1. Ni$_3$Cu [P-6m2, hexagonal]: r²SCAN (remark: metallic, and in good metals electrons carry most of the heat) bulk over shear modulus 2.28, longitudinal sound speed 5.78 km/s, transverse sound speed 3.04 km/s, mean sound speed 3.40 km/s, Debye temperature 458 K, minimum lattice thermal conductivity 1.4 W/(m K)
2. BiSc$_4$Te$_3$ [Cmmm, orthorhombic]: r2SCAN+rVV10 (remark: metallic, and in good metals electrons carry most of the heat) bulk over shear modulus 1.91, longitudinal sound speed 4.30 km/s, transverse sound speed 2.39 km/s, mean sound speed 2.66 km/s, Debye temperature 269 K, minimum lattice thermal conductivity 0.58 W/(m K)
3. BaPtZnSn$_2$ [P4/nmm, tetragonal]: r²SCAN (remark: metallic, and in good metals electrons carry most of the heat) bulk over shear modulus 2.34, longitudinal sound speed 3.56 km/s, transverse sound speed 1.86 km/s, mean sound speed 2.08 km/s, Debye temperature 212 K, minimum lattice thermal conductivity 0.48 W/(m K)
4. α-thorium tetrachloride: r2SCAN+rVV10 bulk over shear modulus 2.42, longitudinal sound speed 3.22 km/s, transverse sound speed 1.66 km/s, mean sound speed 1.86 km/s, Debye temperature 186 K, minimum lattice thermal conductivity 0.41 W/(m K)
5. AgIr$_4$S$_8$ [C2/m, monoclinic]: r²SCAN (remark: metallic, and in good metals electrons carry most of the heat) bulk over shear modulus 2.23, longitudinal sound speed 4.82 km/s, transverse sound speed 2.55 km/s, mean sound speed 2.85 km/s, Debye temperature 327 K, minimum lattice thermal conductivity 0.82 W/(m K)
6. EuSi$_2$O$_2$N$_2$ [P1, triclinic]: r²SCAN bulk over shear modulus 1.70, longitudinal sound speed 6.50 km/s, transverse sound speed 3.74 km/s, mean sound speed 4.15 km/s, Debye temperature 527 K, minimum lattice thermal conductivity 1.4 W/(m K)
7. TeSO$_4$ [Cc, monoclinic]: r²SCAN bulk over shear modulus 1.31, longitudinal sound speed 3.52 km/s, transverse sound speed 2.16 km/s, mean sound speed 2.39 km/s, Debye temperature 288 K, minimum lattice thermal conductivity 0.71 W/(m K)
8. Ba$_4$TiIr$_3$O$_{12}$ [R-3m, rhombohedral]: r²SCAN (remark: metallic, and in good metals electrons carry most of the heat) bulk over shear modulus 2.61, longitudinal sound speed 5.05 km/s, transverse sound speed 2.54 km/s, mean sound speed 2.85 km/s, Debye temperature 356 K, minimum lattice thermal conductivity 0.99 W/(m K)